Simulation summary

Calculations on the etch step (*O)2SiCl2 + HCl(g) + H2O(g) → (*O)SiCl3 + *OH + H2O(g) (HCl breaking the Si-O back bond, with H2O as the proton's relay) on low-quartz SiO2 (0001) surface covered with geminal silanols at 9.7 OH groups per nm² (A_cell = 1.44 nm²) with RPBE//r2SCAN+rVV10 (remark: r2SCAN+rVV10 missed its lab check on barriers; a lower path may exist) yield an E(TS) − E(separated reactants) of 2.42 eV and an energy barrier for the back reaction from the adsorbed product complex of 1.78 eV.